With transition-state theory on rev-vdW-DF2//r2SCAN+rVV10, we obtain for MoCl5 adsorbed on a full inhibitor layer of 3-hexyne (bound by hexyne → C6H9* + ½ H2; 3.4 per nm²) on pristine Co(0001) (1.47 nm² cell) (remark: not checked against measurements; each molecule is taken to wait as the bound ion; the adsorbed precursor is ionized, so this holds only at about one per cell; with estimated vibrations) an Arrhenius E_des for intact molecular desorption at 400 °C of 1.22 eV, a log10 k_des (k_des in s⁻¹) for desorption of the intact molecule at 250 °C of 5.1, a log10 k_des (k_des in s⁻¹) for desorption of the intact molecule at 400 °C of 7.7 and a log10 k_des (k_des in s⁻¹) for desorption of the intact molecule at 550 °C of 9.4.

Calculations on O* + HBr* → Br* + OH* on Mo(111) with optB88-vdW//rev-vdW-DF2 (remark: not checked against measurements) yield a ΔE_r (each adsorbed species calculated separately) of -1.90 eV.

With LC-ωPBE, we obtain for dangling bond on a silicon atom with two Si and one O nearest neighbors, in the vicinity of the HfSiO₄/Si(001) interface (0.7 Å into the Si from interface 1, the upper (001) face of Si against HfSiO4, total charge 0, reaction: Si• + H2 → Si-H + H) (remark: one path at one site in one model; the released atom ends up bonded, not free; the same calculation in HSE06 missed its lab check) a forward energy barrier of 1.00 eV.

With DD-RSH-CAM, we obtain for indium on the zirconium site (In_Zr) in HZO (space group P2₁) (an ordered alloy) a d_min(In–O), q = +1 of 2.07 angstrom, an off-center displacement of In (charge state +1) of 0.17 angstrom, a d_min(In–O), q = -1 of 2.09 angstrom and an off-center displacement of In (charge state -1) of 0.05 angstrom.

With RPBE on rescaled rev-vdW-DF2 geometries, we obtain for Ga substituting for one W atom at a depth of 4.4 Å in W(110) (remark: the same calculation in rev-vdW-DF2 missed its lab check on pure metals) a substitution energy of Ga for W (Ga referenced to gas-phase GaH₃ minus 3/2 H₂, W to solid W) of -0.38 eV.

Calculations on the reaction cyclo[CH2CH2CH2CHCH]* → cyclo[CH2CH2CHCHCH]* + H* on Al/Ir-terminated IrAl(110) with harmonic transition-state theory on r2SCAN+rVV10//rev-vdW-DF2 (remark: the same calculation in rev-vdW-DF2 missed its lab check on barriers) yield a log10 k_fwd (s⁻¹) at 200 °C of 5.8, a log10 k_fwd (s⁻¹) at 300 °C of 7.2, a log10 k_fwd (s⁻¹) at 400 °C of 8.1, a log10 of the reverse rate constant in s⁻¹ at 300 °C, per site at unit coverages of 4.6 and a log₁₀ of the surface reaction probability per collision from the gas phase at 300 °C of 0.0.

With scalar-relativistic r2SCAN, we obtain for an isolated pair of neutral Cr and Rh atoms (lowest electronic state found, spin-unrestricted) a N↑ − N↓ at 0.25 Å separation of 1, a N↑ − N↓ at 0.3 Å separation of 1, a N↑ − N↓ at 0.35 Å separation of 1, a N↑ − N↓ at 0.4 Å separation of 1, a N↑ − N↓ at 0.45 Å separation of 1 and a N↑ − N↓ at 0.5 Å separation of 1.

With HSE06 ΔSCF on r2SCAN+rVV10 geometries, we obtain for a C atom (bonded to H and 2 C; the 2nd highest in binding energy of 3 such; one of 6 alike) of gaseous triphenylbismuth (BiPh3) (isolated molecule) (remark: its lab check passed, but lacked some of these elements) a C 1s CEBE (vs. vacuum, calibrated to one measured line) of 289.93 eV and a C 1s core-level shift with respect to C bound to 4 H atoms in gaseous CH₄ of -0.91 eV.